Computed values

With r²SCAN, we obtain for cubic TiW2Cr (#216) a Bader volume averaged over Ti sites of 9.7 Å^3, a Bader volume averaged over W sites of 19.0 Å^3 and a Bader volume averaged over Cr sites of 12.4 Å^3.
With r²SCAN, we obtain for orthorhombic Zr3Ir5 (#65) a Bader volume averaged over Zr sites of 11.7 Å^3 and a Bader volume averaged over Ir sites of 19.6 Å^3.
Calculations on monoclinic C8H16BrCoN4O5 (#11) with r2SCAN+rVV10 yield a Bader volume averaged over N sites of 9.7 Å^3, a Bader volume averaged over H sites of 5.2 Å^3, a Bader volume averaged over Co sites of 7.7 Å^3, a Bader volume averaged over C sites of 9.3 Å^3, a Bader volume averaged over O sites of 15.2 Å^3 and a Bader volume averaged over Br sites of 38.8 Å^3.
Calculations on monoclinic FeP2O7 (#12) with r2SCAN+U yield a Bader volume averaged over Fe sites of 7.6 Å^3, a Bader volume averaged over P sites of 2.8 Å^3 and a Bader volume averaged over O sites of 15.5 Å^3.
With r²SCAN, we obtain for SrZrNi10 (Pmmm) a Bader volume averaged over Sr sites of 16.0 Å^3, a Bader volume averaged over Zr sites of 13.6 Å^3 and a Bader volume averaged over Ni sites of 13.0 Å^3.
With r²SCAN, we obtain for cubic PuNi4Au (#216) a Bader volume averaged over Pu sites of 17.3 Å^3, a Bader volume averaged over Ni sites of 11.9 Å^3 and a Bader volume averaged over Au sites of 19.0 Å^3.
Calculations on tetragonal Y3Ge2 (#127) with r²SCAN yield a Bader volume averaged over Y sites of 19.9 Å^3 and a Bader volume averaged over Ge sites of 31.4 Å^3.
Calculations on CrMn2GaC (P4/mmm) with r²SCAN yield a Bader volume averaged over Cr sites of 11.1 Å^3, a Bader volume averaged over Mn sites of 11.2 Å^3, a Bader volume averaged over Ga sites of 17.2 Å^3 and a Bader volume averaged over C sites of 10.1 Å^3.
With r²SCAN, we obtain for orthorhombic Sc2CoPdGa4 (#38) a Bader volume averaged over Sc sites of 11.4 Å^3, a Bader volume averaged over Co sites of 16.2 Å^3, a Bader volume averaged over Pd sites of 20.7 Å^3 and a Bader volume averaged over Ga sites of 17.3 Å^3.
Calculations on Ba3AuO (C2/m) with r2SCAN+rVV10 yield a Bader volume averaged over Ba sites of 34.8 Å^3, a Bader volume averaged over Au sites of 52.9 Å^3 and a Bader volume averaged over O sites of 20.0 Å^3.
With r2SCAN+U+rVV10, we obtain for monoclinic NaPb2MnBr8 (#10) a Bader volume averaged over Na sites of 9.7 Å^3, a Bader volume averaged over Pb sites of 24.1 Å^3, a Bader volume averaged over Mn sites of 11.7 Å^3 and a Bader volume averaged over Br sites of 38.3 Å^3.
With r²SCAN, we obtain for tetragonal MgZrSb (#129) a Bader volume averaged over Mg sites of 7.2 Å^3, a Bader volume averaged over Zr sites of 20.2 Å^3 and a Bader volume averaged over Sb sites of 42.0 Å^3.
With r²SCAN, we obtain for monoclinic Pd8CuIn2 (#12) a Bader volume averaged over Pd sites of 16.2 Å^3, a Bader volume averaged over Cu sites of 11.9 Å^3 and a Bader volume averaged over In sites of 14.6 Å^3.
Calculations on triclinic PtAg4Au7 (#2) with r²SCAN yield a Bader volume averaged over Pt sites of 18.2 Å^3, a Bader volume averaged over Ag sites of 15.4 Å^3 and a Bader volume averaged over Au sites of 18.0 Å^3.
Calculations on hexagonal LiMg2RuH7 (#194) with r²SCAN yield a Bader volume averaged over Li sites of 3.8 Å^3, a Bader volume averaged over Mg sites of 5.7 Å^3, a Bader volume averaged over Ru sites of 18.2 Å^3 and a Bader volume averaged over H sites of 9.6 Å^3.
Calculations on triclinic Mg2Ta2O7 (#2) with r²SCAN yield a Bader volume averaged over Mg sites of 5.2 Å^3, a Bader volume averaged over Ta sites of 9.2 Å^3 and a Bader volume averaged over O sites of 15.6 Å^3.
With r2SCAN+U, we obtain for orthorhombic YCrGeO5 (#55) a Bader volume averaged over Y sites of 12.3 Å^3, a Bader volume averaged over Cr sites of 7.3 Å^3, a Bader volume averaged over Ge sites of 7.2 Å^3 and a Bader volume averaged over O sites of 12.3 Å^3.
Calculations on monoclinic Bi3ZrNbO9 (#4) with r²SCAN yield a Bader volume averaged over Bi sites of 18.7 Å^3, a Bader volume averaged over Zr sites of 10.4 Å^3, a Bader volume averaged over Nb sites of 9.4 Å^3 and a Bader volume averaged over O sites of 13.8 Å^3.
With r²SCAN, we obtain for tetragonal Sr4PtAg (#123) a Bader volume averaged over Sr sites of 25.8 Å^3, a Bader volume averaged over Pt sites of 56.1 Å^3 and a Bader volume averaged over Ag sites of 58.1 Å^3.
With r²SCAN, we obtain for orthorhombic Ca4Ag3Al (#25) a Bader volume averaged over Ca sites of 16.5 Å^3, a Bader volume averaged over Ag sites of 38.2 Å^3 and a Bader volume averaged over Al sites of 36.0 Å^3.
Calculations on monoclinic ZrNbSe4 (#12) with r2SCAN+rVV10 yield a Bader volume averaged over Zr sites of 13.2 Å^3, a Bader volume averaged over Nb sites of 13.7 Å^3 and a Bader volume averaged over Se sites of 28.8 Å^3.
Calculations on Cu2Au6Ge (C2/m) with r²SCAN yield a Bader volume averaged over Cu sites of 11.4 Å^3, a Bader volume averaged over Au sites of 18.2 Å^3 and a Bader volume averaged over Ge sites of 13.9 Å^3.
Calculations on La4Ir6O19 (I23) with r²SCAN yield a Bader volume averaged over La sites of 18.6 Å^3, a Bader volume averaged over Ir sites of 11.3 Å^3 and a Bader volume averaged over O sites of 12.1 Å^3.
Calculations on monoclinic SnTeSe4 (#10) with r2SCAN+rVV10 yield a Bader volume averaged over Sn sites of 17.0 Å^3, a Bader volume averaged over Te sites of 21.8 Å^3 and a Bader volume averaged over Se sites of 31.2 Å^3.
Calculations on hexagonal Y3NiIr2In3 (#189) with r²SCAN yield a Bader volume averaged over Y sites of 15.1 Å^3, a Bader volume averaged over Ni sites of 17.9 Å^3, a Bader volume averaged over Ir sites of 28.5 Å^3 and a Bader volume averaged over In sites of 21.9 Å^3.
With r2SCAN+rVV10, we obtain for orthorhombic ordered Rb0.5Li0.5NpSe2 (#63) a Bader volume averaged over Rb sites of 27.7 Å^3, a Bader volume averaged over Li sites of 3.5 Å^3, a Bader volume averaged over Np sites of 22.5 Å^3 and a Bader volume averaged over Se sites of 37.6 Å^3.
Calculations on orthorhombic Bi3AsO7 (#20) with r²SCAN yield a Bader volume averaged over Bi sites of 17.5 Å^3, a Bader volume averaged over As sites of 6.5 Å^3 and a Bader volume averaged over O sites of 13.4 Å^3.
With r²SCAN, we obtain for orthorhombic Fe5Co3 (#47) a Bader volume averaged over Fe sites of 11.1 Å^3 and a Bader volume averaged over Co sites of 11.9 Å^3.
With r²SCAN, we obtain for trigonal CeY2N3 (#164) a Bader volume averaged over Ce sites of 17.4 Å^3, a Bader volume averaged over Y sites of 13.3 Å^3 and a Bader volume averaged over N sites of 15.8 Å^3.
With r²SCAN, we obtain for tetragonal Ca2FePt3Si4 (#115) a Bader volume averaged over Ca sites of 12.8 Å^3, a Bader volume averaged over Fe sites of 13.9 Å^3, a Bader volume averaged over Pt sites of 25.8 Å^3 and a Bader volume averaged over Si sites of 13.5 Å^3.
Calculations on monoclinic C6H2BrClI2 (#4) with r2SCAN+rVV10 yield a Bader volume averaged over C sites of 10.7 Å^3, a Bader volume averaged over H sites of 6.5 Å^3, a Bader volume averaged over I sites of 42.0 Å^3, a Bader volume averaged over Br sites of 33.3 Å^3 and a Bader volume averaged over Cl sites of 29.7 Å^3.
With r²SCAN, we obtain for hexagonal MnPt3 (#194) a Bader volume averaged over Mn sites of 9.6 Å^3 and a Bader volume averaged over Pt sites of 16.9 Å^3.